According to DFT (PBEsol), monoclinic Cu₂SnSTeSe in P2₁, monoclinic has a frequency of the lowest Γ-point optical mode (negative values denote imaginary frequencies) of 37.44 cm-1. According to PET-OMat-S (machine-learned potential), tetragonal Sc₃RuAg₂ in P4/mmm, tetragonal (uniaxial strain ε = -1% along [001]) has a frequency of the lowest Γ-point optical mode (negative values denote imaginary frequencies) of 74.33 cm-1.